Simulation summary

RPBE gives Ag at the Σ3 (112)[1-10] twin (coherent, symmetric tilt) in bcc Mo (areal solute density 1.37 atoms/nm²) (remark: the same calculation in r2SCAN missed its lab check) a segregation energy from its most stable site in bulk Mo (negative if bound) (most stable site) of -0.36 eV.